Simulation summary

With r²SCAN+rVV10, we obtain for LiTlSnTe2 (P4/nmm, tetragonal) a formation energy of -0.51 eV per atom.
Calculations on Li3NbSiN4 (I-4, tetragonal) with r2SCAN yield a formation energy of -1.05 eV per atom.
Calculations on U3Rh3Sb4 (I-43d, cubic) with PBE yield a magnetic moment of 0.14 μB per atom.
With r2SCAN, we obtain for Zn3Sn2ON4 (Cc, monoclinic) a volume of 13.2 Å³ per atom.